Calculated properties

Sn-O bond-breaking step in wet etching of a tin-oxo resist by aqueous HCl (cluster model Sn(CH₃)(OH)₂-OSn(OH)₂CH₃), +3 explicit H2O, 1 M etchant in already associated form, alternative to the lowest route found, entering ligand binds the metal first
functional: ωB97M-V/C-PCM//B3LYP-D4
remark: this method missed its lab check; the vibrations don't confirm a saddle; the metal has fewer neighbors than in many solids, so may react far more easily than its film; the metal may hold too few waters; ωB97M-V's barriers on metals are below measured ones; forms with a further bridge, which can be much lower, were left out
Gibbs free energy barrier at 25 °C (largest rise from the reactants or any preceding minimum): 25.6 kJ mol⁻¹

MoO₂(acac)2 on Mo(321) bearing 16.2 B per square nanometre, 1.67 nm² cell, acac: acetylacetonate
functional: rev-vdW-DF2
q_ads (Bader): -1.32 e
ΔWF on adsorption: -1.01 eV
maximum harmonic vibrational wavenumber of the adsorbate: 3109 1/cm

non-polar Pbcn phase of HfO₂ with 6.25% of the cations replaced by Al and 6.25% by Ta, epitaxially strained to the (001) plane of the polar phase at 0% biaxial strain, in its own lowest-energy orientation, single Hf₂₈Al₂Ta₂O₆₄ SQS
functional: HSE06 on r2SCAN+rVV10 geometries
remark: not checked against measurements
E_HOMO − E_HOMO(polar Pca2_1 film), anion-aligned: -0.21 eV
CBO with respect to the polar Pca21 film, aligned at the anions: -0.02 eV

zinc-blende InP (F-43m), O on P's site next to Si on In's site, in its lowest form at each charge
functional: DFT (r2SCAN)
lowest eigenvalue of the elastic dipole tensor in charge state 0 (positive for lattice expansion): -19.8 eV
intermediate eigenvalue of the elastic dipole tensor in charge state 0 (positive for lattice expansion): -17.8 eV
largest principal value of the elastic dipole tensor in charge state 0 (positive for lattice expansion): -5.7 eV

β-trisilicon tetranitride (P6₃/m, #176), silicon-on-nitrogen antisite defect adjacent to a magnesium-for-silicon substitution, charge +1, on the N site with 3 Si at 1.73 Å, atom: N with 3 Si at 1.75 to 1.88 Å and 1 Mg at 2.20 Å, 1.9 Å from the defect
functional: DFT (r2SCAN)
net Bader charge on N in the ground state: -2.33 e
Δq_Bader(N) relative to the pristine bulk: -0.02 e

Si₃N₄ with an overlayer of SiO₂, Si atom (bonded to 2 O at 1.60 to 1.62 Å and 2 N at 1.67 to 1.80 Å; bonded to the added O; 0.8 Å into the amorphous Si3N4 from the interface) at a Si dangling bond (backed by two N and one O) with added O (charge -1; 0.1 Å into the amorphous Si3N4 from the interface) in a stack
functional: r2SCAN ΔSCF on HSE06 geometries
remark: atoms' shifts narrowly missed their lab check; one small model of the interface; a lower structure may be missing; the frozen core made Si's shifts 12% too large in test molecules
defect-induced shift in the Si 2p binding energy of the same atom: 0.18 eV

gallium zinc oxide (amorphous, 2 Ga per 1 Zn), O atom (bonded to 2 Ga and 1 Zn; 3.11 Å from the defect) at interstitial H (charge -1; as a hydroxyl; nearest metals Ga at 2.5 Å, Ga at 2.7 Å, Ga at 3.1 Å, Ga at 3.3 Å and Ga at 3.3 Å)
functional: LAK on r2SCAN geometries
remark: such values missed their lab check; a learned potential made the glass; metals trap two of the electrons; includes a lasting rearrangement of the glass
¹⁷O C_Q: 3.97 MHz

C migration along the Σ5 (210)[001] symmetric tilt grain boundary in fcc Ir
functional: DFT (r2SCAN)
remark: this method missed its lab check
interstitial C E_m ∥ [001]: 0.81 eV
interstitial C E_m ∥ [12̄0]: 1.39 eV

gaseous Htriaz, name: 1,3-diisopropyltriazene
functional: binary-encounter-Bethe (BEB) theory on G0W0 levels//ωB97X-D3(BJ)
remark: not checked against measurements
electron ionization (EI) cross-section peak energy: 76 eV

bilayer of boron phosphide on MoSSe (Se-Mo-S from the bottom) in AbA Ab stacking, anion positions in capital letters, lowest plane first, strained to remove the lattice mismatch
functional: optB86b-vdW
remark: not checked against measurements; sensitive to the choice of valence shells
stacking energy relative to AbA Bc: 43.98 meV per unit cell
interlayer separation measured between the facing planes of atoms: 3.570 angstrom

reaction Ni(CH2CHCH2)(Cp)* + H* → Ni(Cp)* + CH3CHCH2* on Ni/Si-terminated NiSi(010) (axes b < a < c)
functional: RPBE//rev-vdW-DF2
remark: this method puts whole depositions too far uphill
Δ_rE for separately adsorbed species: -2.13 eV

interstitial H in amorphous In-Zn-O with an In/Zn atomic ratio of 1/5, 150-atom cell, configuration 2
functional: HISS + transition-state theory with r2SCAN prefactors
remark: a learned potential made the glass; the activation energy is too high, to judge by measurements
lg(D_0 / cm² s⁻¹), charge state +1, Arrhenius fit over 100–400 °C: -1.1